## 4H-C
AIREBO (force field) results
ΔE vs. the cubic diamond phase: 77.85 meV/atom

## R8 Sn
PET-MAD-S 1.6 (machine-learned potential) results
ΔE vs. the cubic diamond phase: 93.83 meV/atom